Calculated properties

Formula & Space group & Case & Functional & Remark & m_e* [m0] & lab value \\
\hline
LuAg2GaO4 & P1 & - & PBE & - & 0.38 & - \\
Sn3SiC4 & P-43m & +1% (001) biaxial strain & PW91 & doubtful: the k-points may have missed a band edge, or a crossing of bands & 0.39 & - \\
MgSn5O6 & P4mm & - & rSCAN & - & 0.39 & - \\
CdMnS2 & Cm & uniaxial strain ∥ [100]: -1.2% & PBE & - & 0.24 & - \\
WMoSSe3 & P3m1 & -3% (0001) biaxial strain & PBE+D3(BJ) & - & 0.47 & - \\
TiO2 & P4_2/nmc & constrained to the HfO2 lattice & GLLB-SC & - & 1.00 & unstrained TiO2 (anatase, I41/amd): electron mass 1 m_e (single crystal) \\
K3TaO8 & I-42m & +0.75% biaxial strain in the (001) plane & WC & - & 1.50 & - \\
Mg3SeTe2 & C2/m & - & PBEsol & doubtful & 0.24 & - \\
TiSnS4 & P3m1 & - & vdW-DF-C09 & - & 0.74 & - \\
Ge2SiN4 & Cc & sheared by +2.4% between the [100] and [010] axes & PBEsol & - & 0.29 & - \\
Ga8Te3Se3S2 & Cm & - & PBE+D3 & - & 0.13 & - \\
Ba2TiOF6 & Cc & uniaxial strain ∥ [010]: +3% & optB86b-vdW & doubtful & 4.71 & - \\
B3PAsSb & Imm2 & - & r2SCAN+rVV10 & - & 0.33 & - \\
ScGe2SbSe5 & P3m1 & - & LDA & - & 0.59 & - \\
LaYScBiO6 & Pm & - & PBEsol & - & 1.01 & - \\
KNaNiF4 & Fmm2 & under an applied pressure of 7.5 GPa & r2SCAN & - & 5.03 & - \\
NaBaTiBiO6 & F-43m & - & PBE & - & 0.34 & - \\
rock-salt AgBr & - & -0.5% (111) biaxial strain & PBEsol & - & 0.18 & unstrained AgBr (Fm-3m): electron mass 0.29 m_e \\
YTaO4 & P-4m2 & - & revPBE & doubtful & 0.69 & - \\
Ca3SiSe & Imma & -1% (001) biaxial strain & PBEsol & - & 0.53 & - \\
LaYO3 & P3m1 & - & PBEsol & - & 1.18 & - \\
ScInN2 & R-3m & - & PBEsol & - & 0.70 & - \\
LaPb2TaO6 & C2/m & +2.4% biaxial strain in (001), no Poisson relaxation & r2SCAN & - & 0.37 & - \\
LiInTe2 & I4/mcm & - & PBE & - & 0.22 & - \\